Computed values

| formula | space group | case | theory | remark | result |
|---|---|---|---|---|---|
| AlIr | Pm-3m | Mn_Al at the (110) APB, with a shift of 1/2[1-11], after sliding sideways from the ideal structure | r2SCAN meta-GGA | not checked against measurements | segregation energy (on the site nearest the fault plane, negative if bound) 0.377 eV; segregation energy (on the lowest site near the fault, negative if bound) 0.227 eV |
| bare MgO(100) | - | top Mg atom (originally bonded to 5 O) carrying 2 Cl and 1 CH3CN (the surface has 2 H on its O atoms), 1.41 nm² cell | r2SCAN+rVV10 | a state may be metastable | Bader charge of the Mg atom 1.74 e; total Bader charge of the ligands -1.76 e; outward displacement of the Mg atom 1.23 Å; length of the Mg atom's shortest bond to the surface 2.01 Å; number of the Mg atom's remaining bonds to the surface 2 |
| clean rutile GeO2(110) slab | - | ordered monolayer of the carboxylic acid C13H26O2 (R-COOH → RCOO* + H*, R = dodecyl, H* on a surface anion), 2.8 molecules per nm², 1 per cell | optB88-vdW on rev-vdW-DF2 geometries | this kind of calculation missed its lab check; sensitive to the slab's thickness; such changes were mostly too negative | change in work function on coating (the step in the vacuum level, with no band bending) -2.59 eV |
| C-type Y2O3 | - | antimony substituting for yttrium (Sb_Y), on the Y site with 6 O neighbours at a mean 2.28 Å, net spin 0 μB at charge 0 and 1 μB at charge -1, in a metastable form at charge -1 | r2SCAN meta-GGA | one charge is never the lowest (negative U); the host also self-traps holes; from an extrapolated curve; such barriers missed their lab check, and real ones can be far lower | Marcus capture barrier (hole capture at charge -1) 0.84 eV |
| HfO2 (Pbcn, SG 60) with titanium at 6.25% of cation sites | - | clamped to the polar phase's (001) plane at 0% biaxial strain, in its own lowest orientation, one quasi-random Hf30Ti2O64 cell | r2SCAN+rVV10 | - | effective coordination number of Ti 5.7; mean bond length of Ti 1.982 Å; effective coordination number of Hf 5.9; mean bond length of Hf 2.091 Å; effective coordination number of O 2.9; mean bond length of O 2.082 Å |
| regular Al-O bond near the interface of amorphous Al2O3 on monolayer MoS2 | - | 2.1 Å into the amorphous Al2O3 from interface 1, total charge 0, reaction: among the atoms of Al-O + HF, a step that breaks Al-O, Al-O, Al-O and O-H and forms Al-O, Al-O and O-H | r2SCAN+rVV10 + transition-state theory with a kT/h prefactor | one path at one site in one model; a more direct path may be much lower; may include a change elsewhere in the stack; not checked against measurements | log10 of the zero-point-corrected forward rate per second (at 125 °C) 7.5; log10 of the zero-point-corrected forward rate per second (at 400 °C) 10.0; log10 of the zero-point-corrected reverse rate per second (at 125 °C) 3.6; log10 of the zero-point-corrected reverse rate per second (at 400 °C) 7.6 |
| NiSi | Pnma | randomly placed Cu atoms on Ni sites, 6.2 per 100 lattice sites, or 12% of the Ni sites | DFT (PBEsol) | - | density 6.07 g/cm³; volume change from the perfect crystal with as many sites (uncertain by 0.5 points or more) 1.0 % |
| amorphous In-Ga-Zn oxide (In:Ga:Zn = 5:1:6) | - | O atom (of those within 4 Å) whose 1s level changes most at an O vacancy (charge +2) | r2SCAN with half a core hole | such values missed their lab check; a learned potential made the glass; some sites aren't minima in HSE06; some sites include a lasting rearrangement of the glass | centroid of the O K-edge absorption (over 528 to 548 eV, with 1 eV broadening, calibrated to ZnO's measured peak, mean over the 3 sites where it's bonded to 2 In and 1 Zn) 538.46 eV; centroid of the O K-edge absorption (over 528 to 548 eV, with 1 eV broadening, calibrated to ZnO's measured peak, mean over the 3 sites where it's bonded to 4 In) 538.01 eV; centroid of the O K-edge absorption (over 528 to 548 eV, with 1 eV broadening, calibrated to ZnO's measured peak, mean over the 5 sites where it's bonded to 1 In, 1 Ga and 2 Zn) 538.67 eV; centroid of the O K-edge absorption (over 528 to 548 eV, with 1 eV broadening, calibrated to ZnO's measured peak, mean over the 5 sites where it's bonded to 1 In and 3 Zn) 538.67 eV; shift of the onset of the O K-edge absorption (relative to the same atom without the defect, mean over 28 sites) -0.38 eV; shift of the onset of the O K-edge absorption (relative to the same atom without the defect, lowest of 28 sites) -1.14 eV |
| an extra Pt atom in amorphous Ta4N | - | relaxed from the largest voids, mean over sites | r2SCAN meta-GGA | a learned potential made the glass | Bader charge of Pt (at the easiest hop's saddle) -1.68 e; Bader volume of Pt (at the easiest hop's saddle) 22.6 Å³; magnetic moment of Pt (at the easiest hop's saddle) 0 μB; distance from Pt to its nearest atom (at the easiest hop's saddle) 2.48 Å |
| clean AlN(10-10) | - | etch step CCl4(g) → CCl3 (on 2 Al) + Cl (on 1 Al), where the CCl3 is held only through its Cl, with no bond from its C to the surface (CCl4 breaking its C-Cl bond), 0.93 nm² cell | r2SCAN+rVV10 | a far lower form of the product probably exists; charges from the smooth valence density | total Bader charge of the atoms that came from the gas (with the products adsorbed) -0.88 e |
| amorphous In2O3 | - | In atom (bonded to 4 O at 2.04 to 2.12 Å) (the lower in coupling of 2 such), defect-free, quenched sample 7 | HSE06 on r2SCAN geometries | such values missed their lab check, which had only other elements; a learned potential made the glass | quadrupole coupling C_Q of ¹¹⁵In 171 MHz |
| 2H-MoS2:Nb (P63/mmc, [Nb] = 5.8×10²⁰ cm⁻³, 3.12% of Mo sites) | - | bulk layered crystal, periodic array of neutral dopants, at the undoped r2SCAN+rVV10 lattice, no spin-orbit coupling | r2SCAN on r2SCAN+rVV10 geometries | not checked against measurements | Fermi level below the valence band edge (undoped host with as many holes in jellium) 0.320 eV |
| pristine TiN(100) | - | C atom (bonded to 3 H and B) of intact adsorbed BMe3, coverage 0.86 per nm² | r2SCAN on r2SCAN+rVV10 geometries | - | Bader charge of C (ground state) -0.57 e |
| amorphous In-Ga-Zn oxide (In:Ga:Zn = 2:1:3) | - | O atom (bonded to 1 Ga and 2 Zn; to 1 Ga and 3 Zn without the defect; 1.62 Å from the defect) at interstitial H (charge -1; as a hydroxyl; nearest metals Zn at 2.4 Å, Ga at 2.5 Å, Ga at 2.5 Å, Ga at 2.6 Å and Zn at 3.3 Å) | r2SCAN meta-GGA | such values missed their lab check; a learned potential made the glass; metals trap two of the electrons, and in HSE06 such forms are almost never as stable as charge +1; includes a lasting rearrangement of the glass | quadrupole coupling C_Q of ¹⁷O -3.72 MHz; field-gradient asymmetry η 0.86 |
| (0001)-oriented LaF3 surface | - | ligand transfer F* + SiFCl3 → Cl* + SiF2Cl2, which hands Cl to a top La atom (originally bonded to 9 F), 1.33 nm² cell | rev-vdW-DF2//r2SCAN+rVV10 | not checked against measurements | energy of the most strongly bound state found (relative to the separated reactants) -1.07 eV |
| splitting of surface-bound SiH4 into surface-bound SiH3 and H on the Co/Si-terminated (100) face of CoSi already carrying 3.4 CO adsorbates per square nanometer | - | 1.17 nm² cell | RPBE//rev-vdW-DF2 | not checked against measurements; it may split as it lands | reaction energy (each species adsorbed separately) -0.19 eV |
| monoclinic HfO2 | - | lutetium–tin defect pair (Lu_Hf–Sn_Hf), in its lowest form at each charge | DD-r2SCAN | not checked against measurements | transition level above valence band (0/-1) 1.02 eV; pressure coefficient of the transition level's height above the valence band (0/-1) -5 meV/GPa; pressure coefficient of the transition level's depth below the conduction band (0/-1) 13 meV/GPa |
| MoO2Cl2 adsorbed on hydroxylated monoclinic ZrO2(-111), with 2.3 terminal OH, 2.3 bridging OH and 2.3 H2O per nm² | - | coverage 0.75 per nm², intact | rev-vdW-DF2//r2SCAN+rVV10 | not checked against measurements; a bond of the surface opens | adsorption energy (negative if bound) -1.83 eV |
| ZnS | F-43m | Li substituting for Zn at the S core of a 30° Shockley partial, Burgers vector 1/6⟨112⟩, line along ⟨110⟩, glide plane (111), core structure: glide set, unreconstructed, one defect per 15.2 Å of line | r2SCAN meta-GGA | - | distance from Li to its nearest atom (in the bulk, charge -1) 2.36 Å; Löwdin charge of Li (in the bulk, charge -1) 0.61 e |
| Ga2O3 (amorphous) | - | O atom (bonded to 3 Ga; 3.86 Å from the defect) at an O vacancy holding two H (charge 0; as two H on metals; the missing O was bonded to 3 Ga; nearest metals Ga at 1.7 Å, Ga at 2.1 Å, Ga at 2.9 Å, Ga at 3.2 Å and Ga at 3.5 Å) | r2SCAN meta-GGA | such values missed their lab check; a learned potential made the glass | quadrupole coupling C_Q of ¹⁷O 5.10 MHz; field-gradient asymmetry η 0.44 |
| Si(CH2)(CH3)3 + HCl abstraction channel of the gas-phase Cl + Si(CH3)4 reaction | - | - | PBE0-D3(BJ)//ωB97X-D3(BJ) | - | reaction enthalpy at 298 K -11.2 kJ/mol |
| clean Ir(111) | - | Cl atom (bonded to P; one of 3 alike) of intact adsorbed PCl3, coverage 0.98 per nm² | r2SCAN+rVV10 | at best metastable, as a reacted form is lower | bond length Cl-P 2.04 Å; height above the adsorbate-free surface's top heavy atom 3.3 Å |
| amorphous In-Ga-O with In:Ga = 3:1 | - | O atom (bonded to 3 In; to 4 In without the defect; 2.63 Å from the defect) at an O vacancy (charge 0; the missing O was bonded to 4 In; nearest metals In at 1.7 Å, In at 2.2 Å, In at 2.4 Å, In at 2.8 Å and In at 3.3 Å) | r2SCAN meta-GGA | such values missed their lab check; a learned potential made the glass; it may ionize in a larger cell | quadrupole coupling C_Q of ¹⁷O -2.15 MHz; field-gradient asymmetry η 0.52 |
| aqueous transformation of the reactants HCl and Al(OH)2(NHAlCl2(H2O))(H2O) into the products Al(OH)2(NH2)(H2O) and AlCl3(H2O) | - | undissociated molecules at 1 mol/L in pure water, no explicit solvent | r2SCAN-D4/SMD//B3LYP-D4 | checked against only a few measurements | Gibbs energy of reaction at 25 °C -50.9 kJ/mol |